DFT results

compound; space group; system; method; remark; result
α-cristobalite SiO2(101) slab bearing 4.9 single silanols (≡Si-OH) per square nanometer of surface; -; gain peak (mostly the umbrella of CH3 bonded to C) in the infrared difference spectrum (after less before, reacting groups only, field normal to the surface, 20 cm-1 line width) of the step O-SiMe3* + SiH2(NEt2)2 → O-SiH2(NEt2)* + SiMe3(NEt2) (earlier: SiMe3(NMe2) binds at O-H and loses NMe2 as HNMe2), 1.6 nm² per periodic cell; r2SCAN+rVV10; "such values missed their lab check in r2SCAN+rVV10; the product may have lower forms"; harmonic frequency 1400 cm-1
bare molybdenum (110) substrate; -; band of the wag of H bonded to Mo and Si (one mode per cell) at the reacting site before the step SiH3* → SiH2* + H* (earlier: SiH4 dissociates at its bond to H), 1.1 nm² per periodic cell; rev-vdW-DF2; such values missed their lab check in r2SCAN+rVV10; harmonic frequency 330 cm-1
H/Si(001)-(2×1) (fully covered apart from the reacting sites); -; band of the twist of BH2 bonded to two Si (one mode per cell) at the reacting site after the step BH3(g) → BH2* + H* (at neighbouring atoms of two dimers in one row (bare Si and bare Si)), 2.4 nm² per periodic cell; PBEsol; the product may have lower forms; harmonic frequency 585 cm-1
AlN(10-10) with 1 ML NH2 atop surface Al and 1 ML H atop surface N (one per site); -; band of the scissor of NH2 bonded to Al and Hf (one mode per cell) at the reacting site before the step N-H* + N-Hf(NH2)3* → (N)2Hf(NH2)2* + NH3 (earlier: HfCl4 binds at N-H and loses Cl as HCl, then NH3 replaces the grafted group's Cl with NH2, releasing HCl (three times)), 0.9 nm² per periodic cell; PBEsol; another conformer than in r2SCAN+rVV10; harmonic frequency 1519 cm-1
bare iridium (111) substrate; -; band of the umbrella of CH3 bonded to Ga (2 modes per cell) at the reacting site after the step GaMe3 → GaMe2* + Me*, 1.0 nm² per periodic cell; PBEsol; "such values missed their lab check in r2SCAN+rVV10; the product may have lower forms"; intensity-weighted harmonic frequency ΣI_iω_i/ΣI_i 1112 cm-1
hydroxylated (-111)-oriented monoclinic HfO2 surface with 2.3 × 10¹⁴ terminal and 2.3 × 10¹⁴ bridging OH per cm²; -; "band of the bend of OH bonded to two Hf (the 2nd highest in wavenumber of 4 such; one mode per cell) at the reacting site after the step O-HfCl3* + H2O → O-HfCl2(OH)* + HCl (earlier: HfCl4 binds at O-H and loses Cl as HCl), 1.3 nm² per periodic cell"; r2SCAN+rVV10; "such values missed their lab check in r2SCAN+rVV10; the product may have lower forms"; harmonic frequency 775 cm-1
bare ruthenium (0001) substrate; -; "band of the C-H stretch of CH3 bonded to N (the lower in wavenumber of 2 such; 2 modes per cell) at the reacting site before the step NMe2* → MeN=CH2* + H* (earlier: NMe2 is adsorbed alone), 1.0 nm² per periodic cell"; PBEsol; such values missed their lab check in r2SCAN+rVV10; intensity-weighted harmonic frequency ΣI_iω_i/ΣI_i 2640 cm-1
cuprite Cu2O; -; defect pair of a vacancy on the O sublattice and H in an interstitial position, charge -1, C2v symmetry, local vibrational mode: the highest of 2; PBEsol at r2SCAN's lattice; -; harmonic vibrational frequency (72-site supercell, single k-point) 1228 cm-1
2H-WSe2; -; defect pair of an O dopant on a Se site and a Ta dopant on a W site, 2H polytype, at the measured lattice, charge -1, Cs symmetry, local vibrational mode: the highest of 4; PBEsol; -; harmonic vibrational frequency 509 cm-1
4H-SiC; P63mc; Be on Si's site next to interstitial O, 4H polytype, charge 0, Cs symmetry, local vibrational mode: the highest of 2, shared by the defect's Be and O; PBEsol at r2SCAN's lattice; -; harmonic vibrational frequency (96-site supercell, single k-point) 1075 cm-1
amorphous InGaZnO4 with 6.9 OH/nm²; -; "band of the Ga-O stretch of O bonded to Ga and Si (mixed with the antisymmetric Si-Cl stretch of Cl bonded to Si; one mode per cell) at the reacting site before the step O-Si(SiCl3)Cl2* + H2O → O-Si(SiCl3)Cl(OH)* + HCl (earlier: Si2Cl6 binds at O-H and loses Cl as HCl; SiCl3 = trichlorosilyl), 1.2 nm² per periodic cell"; rev-vdW-DF2; "such values missed their lab check in r2SCAN+rVV10; one small patch, and a learned potential made the glass"; harmonic frequency 559 cm-1
2H-MoS2; P6_3/mmc; defect pair of a P dopant on a S site and a vacancy on the Mo sublattice, 2H polytype, at the measured lattice, charge -3, C1 but nearly Cs symmetry, local vibrational mode: the 2nd highest of 2, in a phonon gap; PBEsol; "its lab check passed, but had no case like this; the structure may be metastable in r2SCAN"; harmonic vibrational frequency 258 cm-1
(0001) surface of β-Si3N4 bearing 6.0 NH2 and 6.0 NH per square nanometer; -; band of the rock of NH2 bonded to Si (2 modes per cell) at the reacting site after the step N-H* + Mo(NtBu)2(NMe2)2 → N-Mo(NtBu)2(NMe2)* + HNMe2, 1.5 nm² per periodic cell; r2SCAN+rVV10; "such values missed their lab check in r2SCAN+rVV10; the product may have lower forms"; intensity-weighted harmonic frequency ΣI_iω_i/ΣI_i 906 cm-1
hydroxyl-covered (0001) face of alpha-Al2O3 with 15.3 bridged OH groups/nm²; -; band of the twist of CH2 bonded to two C (one mode per cell) at the reacting site after the step O-H* + Si(nPr)Cl3 → O-Si(nPr)Cl2* + HCl, 1.4 nm² per periodic cell; PBEsol; "such values missed their lab check in r2SCAN+rVV10; the product may have lower forms"; harmonic frequency 1269 cm-1
sphalerite-type CdTe; -; defect pair of a P dopant on a Te site and a P dopant on a Te site, charge +1, C2v symmetry, local vibrational mode: the highest of 5, shared by the defect's P and P; RPBE at r2SCAN's lattice; -; harmonic vibrational frequency (64-site supercell, single k-point) 451 cm-1
hydroxylated MgO(111) with 13.1 bridging OH groups per nm²; -; "band of the bend of OH bonded to three Mg (mixed with the bend of OH bonded to Hf and three Mg; the 4th highest in wavenumber of 4 such; 6 modes per cell) at the reacting site after the step O-H* + Hf(NMe2)4 → O-Hf(NMe2)3* + HNMe2, 0.9 nm² per periodic cell"; PBEsol; "such values missed their lab check in r2SCAN+rVV10; the product may have lower forms; less sure, as it couples to atoms that were held"; intensity-weighted harmonic frequency ΣI_iω_i/ΣI_i 594 cm-1
bare rhodium (111) substrate; -; gain peak (mostly the rock of CH3 bonded to C) in the infrared difference spectrum (after less before, reacting groups only, field normal to the surface, 20 cm-1 line width) of the step ZnEt2 → ZnEt* + Et*, 1.0 nm² per periodic cell; r2SCAN+rVV10; "such values missed their lab check in r2SCAN+rVV10; the product may have lower forms"; harmonic frequency 1134 cm-1
Ge(100)-(2×1), with one SH and one H on each dimer, and every SH on the same side of the row; -; "band of the bend of SH bonded to Ge and Hf (the lower in wavenumber of 2 such; one mode per cell) at the reacting site after the step S-H* + HfCl4 → S-HfCl3* + HCl, 1.3 nm² cell"; rev-vdW-DF2; the product may have lower forms; harmonic frequency 552 cm-1
m-ZrO2; -; defect pair of a C dopant on an O site and a Mg dopant on a Zr site, charge -2, at a 3-fold site of O, C1 symmetry, local vibrational mode: the only one; HSE06 at r2SCAN's lattice; "its lab check passed, but had no case like this; may lie within the host's longitudinal optical band"; harmonic vibrational frequency 848 cm-1
zinc-blende GaP; F-43m; defect pair of a Cd dopant on a Ga site and a Si dopant on a Ga site, charge 0, Cs symmetry, local vibrational mode: the 3rd highest of 3; HSE06 at r2SCAN's lattice; -; harmonic vibrational frequency (64-site supercell, single k-point) 461 cm-1
bare Cu(100); -; "band of the antisymmetric N-C stretch of CH3 bonded to N (mixed with the rock of CH3 bonded to N; one mode per cell) at the reacting site after the step SiMe3(NMe2) → SiMe3* + NMe2*, 1.0 nm² cell"; PBEsol; "such values missed their lab check in r2SCAN+rVV10; the product may have lower forms"; harmonic frequency 1132 cm-1
CuAu-I ordered InGaAs2; P-4m2; C on As's site next to Te on As's site, In and Ga in alternate (001) planes (the real alloy is mostly random), charge 0, Cs symmetry, local vibrational mode: the highest of 3, mainly a stretch of Ga-C; RPBE at r2SCAN's lattice; -; harmonic vibrational frequency (64-site supercell, single k-point) 577 cm-1
diamond (C); -; defect pair of substitutional Si and a C interstitial, charge +1, C1 but nearly Cs symmetry, local vibrational mode: the highest of 3, mainly a stretch of C-C; r²SCAN; -; "harmonic vibrational frequency 1887 cm-1; harmonic frequency with ¹³C substituted for ¹²C at the defect C atom 1851 cm-1; harmonic vibrational frequency with carbon-13 substituted for carbon-12 at a neighboring site 1.30 Å from the defect's carbon atom 1856 cm-1"
bare tungsten (110) substrate; -; "band of the bend of CH bonded to two C and Ru (mixed with the C-C stretch of CH bonded to two C and Ru; the 3rd highest in wavenumber of 6 such; 2 modes per cell) at the reacting site after the step RuCp2 → Ru(C5H5)* + C5H5*, 1.1 nm² per periodic cell"; r2SCAN+rVV10; "such values missed their lab check in r2SCAN+rVV10; the product may have lower forms"; intensity-weighted harmonic frequency ΣI_iω_i/ΣI_i 1070 cm-1